Crystal & Symmetry & Theory & Result \\
\hline
Rh2AuGe & P4/mmm & LDA & electronic density of states near the Fermi level (within about 0.2 eV) 0.733 states/eV per atom; mean carrier speed at the Fermi energy 2.938 10⁵ m/s \\
hexagonal Li$_2$AuCuTe$_2$ & #187 & HSE06 & electronic density of states near the Fermi level (within about 0.2 eV) 0.011 states/eV per atom \\